Simulation summary

compound, space group, theory, "energy of mixing ΔE_mix (reference states: HgS and CdS, both in space group F-43m) [meV per atom]"
cadmium mercury sulfide (CdHgS2), P-4m2, DFT-r2SCAN, 3.194